First-principles data

r²SCAN+U gives CrV(PO4)2F2 in P-1 (at 300 K) a 50% thermal conductivity accumulation frequency of 85 1/cm and a 90% thermal conductivity accumulation frequency of 285 1/cm.
r²SCAN+rVV10 predicts that RbHoS2 in R-3m (at 600 K) has a 50% thermal conductivity accumulation frequency of 56 1/cm and a 90% thermal conductivity accumulation frequency of 107 1/cm.
r²SCAN gives Ac2BiIrO8 in P-1 (at 300 K) a 50% thermal conductivity accumulation frequency of 45 1/cm and a 90% thermal conductivity accumulation frequency of 156 1/cm.
r²SCAN predicts that SrBON in P21/c (at 300 K) has a 50% thermal conductivity accumulation frequency of 55 1/cm and a 90% thermal conductivity accumulation frequency of 146 1/cm.
r²SCAN predicts that Li2CdZrF8 in I-4 (at 300 K) has a 50% thermal conductivity accumulation frequency of 49 1/cm and a 90% thermal conductivity accumulation frequency of 158 1/cm.
r²SCAN+rVV10 gives ZnCl2 in Pna21 (at 300 K) a 50% thermal conductivity accumulation frequency of 33 1/cm and a 90% thermal conductivity accumulation frequency of 87 1/cm.
r²SCAN gives orthorhombic MnCoGe (at 300 K) a 50% thermal conductivity accumulation frequency of 67 1/cm and a 90% thermal conductivity accumulation frequency of 190 1/cm.
r²SCAN+U gives Sr2CoInO5 in Cmc21 (at 600 K) a 50% thermal conductivity accumulation frequency of 61 1/cm and a 90% thermal conductivity accumulation frequency of 232 1/cm.
r²SCAN+U gives SrZnNi(PO4)2 in P-1 (at 300 K) a 50% thermal conductivity accumulation frequency of 52 1/cm and a 90% thermal conductivity accumulation frequency of 137 1/cm.
r²SCAN predicts that ordered Mg0.25Cd0.75O in P-43m (at 300 K) has a 50% thermal conductivity accumulation frequency of 52 1/cm and a 90% thermal conductivity accumulation frequency of 100 1/cm.
r²SCAN+U predicts that ZnCo2O4 in Fd-3m (at 300 K) has a 50% thermal conductivity accumulation frequency of 96 1/cm and a 90% thermal conductivity accumulation frequency of 264 1/cm.
r²SCAN+U gives Mn2TiO6 in P-31m (at 300 K) a 50% thermal conductivity accumulation frequency of 117 1/cm and a 90% thermal conductivity accumulation frequency of 302 1/cm.
r²SCAN+rVV10 gives ordered Mg0.5Hg0.5Se in P1 (at 300 K) a 50% thermal conductivity accumulation frequency of 35 1/cm and a 90% thermal conductivity accumulation frequency of 104 1/cm.
r²SCAN+rVV10 gives As2Te2S in P-1 (at 600 K) a 50% thermal conductivity accumulation frequency of 23 1/cm and a 90% thermal conductivity accumulation frequency of 68 1/cm.
r²SCAN+U predicts that hexagonal FeInO3 in P63/mmc (at 600 K) has a 50% thermal conductivity accumulation frequency of 84 1/cm and a 90% thermal conductivity accumulation frequency of 239 1/cm.
r²SCAN predicts that MgAuF5 in P-1 (at 300 K) has a 50% thermal conductivity accumulation frequency of 55 1/cm and a 90% thermal conductivity accumulation frequency of 320 1/cm.